{"compound": "HfPd9Cu2", "space_group": "P4/mmm", "method": "r2SCAN", "R at λ = 450 nm [%]": 59, "R at λ = 550 nm [%]": 56, "R at λ = 633 nm [%]": 60, "R at λ = 650 nm [%]": 60}
{"compound": "BaAg6Sn4", "space_group": "P-6m2", "method": "r2SCAN", "real part of the dielectric function at 633 nm": -11, "Im(ε) at 633 nm": 13}
{"compound": "filled skutterudite ThRu₄P₁₂", "method": "r2SCAN", "rate of change of the band gap with pressure [meV/GPa]": -1.2, "calculated band-gap deformation potential dE_g/d ln V [eV]": 0.21, "calculated volume deformation potential of the minimum direct band gap [eV]": 2.93, "bulk modulus of elasticity [GPa]": 178}
{"compound": "Ge7Si9", "space_group": "Pm", "method": "r2SCAN", "single-crystal elastic constant C44 [GPa]": 48.4, "single-crystal elastic constant C55 [GPa]": 76.7, "single-crystal elastic constant C66 [GPa]": 76.5, "single-crystal elastic constant C15 [GPa]": 0.0, "single-crystal elastic constant C25 [GPa]": 0.0, "single-crystal elastic constant C35 [GPa]": 0.0}
{"compound": "BaLaGaO₄", "space_group": "P2₁2₁2₁, orthorhombic", "method": "HSE06", "calculated energy band gap [eV]": 5.66}
{"compound": "Sr₂Pd₄InGe₃", "space_group": "P-4m2, tetragonal", "method": "r2SCAN", "unscreened free-carrier plasma energy ħω_p [eV]": 4.68, "smallest principal value of unscreened ħω_p [eV]": 3.49, "energy of the lowest plasmon mode [eV]": 12.63, "localised surface plasmon Q factor (−ε1/ε2) for 633 nm light": 1.1, "solar absorptance of an opaque sample [%]": 32, "visible light transmission (VLT) through a 10 nm film [%]": 42}
{"compound": "Sc₂SbS", "space_group": "Pnma, orthorhombic", "method": "r2SCAN", "R at λ = 450 nm [%]": 35, "R at λ = 550 nm [%]": 35, "R at λ = 633 nm [%]": 32, "R at λ = 650 nm [%]": 33}
{"compound": "AgAu₆Ge", "space_group": "P4/mmm, tetragonal", "method": "r2SCAN", "average atomic basin volume of silver from Bader analysis [Å3]": 15.2, "average atomic basin volume of gold from Bader analysis [Å3]": 18.4, "average atomic basin volume of germanium from Bader analysis [Å3]": 15.3}